| formula | symmetry | system | theory | remark | result |
|---|---|---|---|---|---|
| Au4Cu2Zn3 | - | (001) film, about 12 Å thick (on the ordered crystal's own axes), with Cd for the outermost Au | vdW-DF-cx | - | density of states within about 0.2 eV of the Fermi level 0.301 states/eV per atom |
| Ga2VPO8 | P-4 | - | PBEsol | - | mean electron mass 2.78 electron masses |
| Ba₂AuInO₄ | P4/mmm, No. 123 | neutral vacant Ba site (VBa), 32-atom supercell, referenced to the pure elements | MACE-MPA-0 (machine-learned potential) | - | defect formation energy 5.69 eV |
| LaAgF4 | P4/mmm | - | r2SCAN+D3(BJ) | doubtful | hole mass (harmonic mean over directions) 6.848 m_e |
| Au3InSbBi | P21/m | (010) surface, 8.2 Å film | GAM | doubtful: it includes the strain energy of another functional's geometry | surface energy 0.07 J/m² |
| Sr2Pt8SbP11 | P1 | - | PBEsol | - | theoretical band gap 0.17 eV |
| Mn2Pt9Sn | P4/mmm | neutral Pt vacancy (site 2 of 4), 24-atom cell | PBEsol | - | density of states within about 0.4 eV of the Fermi level 0.714 states/eV per atom; spin polarisation near the Fermi level 29.85 %; net spin moment of the cell 16.13 μB; largest spin moment on one atom 3.800 μB |
| CsAsH | C2/m, No. 12 | Si on the As site (SiAs), 1/12 substitution | PBEsol | - | net spin moment of the cell 1 μB; largest spin moment on one atom 0.056 μB |
| LaMn₂SiN | Cmcm, No. 63 | (100) slab, film 5.7 angstroms in thickness | PBEsol | not the ground state | net moment 0.75 μB per atom |
| TiFeCoGa | F-43m | neutral Fe-on-Co antisite, 32-atom cell | PBEsol | - | density of states within about 0.4 eV of the Fermi level 0.603 states/eV per atom |
| NiP₂ | Pnnm, No. 58 | - | BLYP | - | density of states within about 0.4 eV of the Fermi level 0.242 states/eV per atom |
| Ta2W5 | R-3m | (0001) surface, 12.9 Å film | r²SCAN | - | work function 4.20 eV |
| L21 FeCo₂Ga | - | - | PBEsol+DMFT | - | largest lasting moment of a d shell in the paramagnet 2.601 μB; largest instantaneous moment of a d shell 2.802 μB |
| PdCu5Zn6 | Cmmm | neutral C interstitial, 36-atom cell | LDA | - | density of states within about 0.4 eV of the Fermi level 0.275 states/eV per atom |
| In₄Te₂SeS | R3m, No. 160 | I on the Te site (ITe) (site 2 of 2), 1/8 substitution | LDA | doubtful: it includes the strain energy of another functional's geometry | substitution energy 0.14 eV |
| TiO | P6̄2m, No. 189 | Ce on the Ti site (CeTi) (6-fold site), 11.1% Ce doping | MGGAC | doubtful: the average over energy may be far from the value at the Fermi level itself, and can even change the other way | density of states within about 0.4 eV of the Fermi level 0.337 states/eV per atom |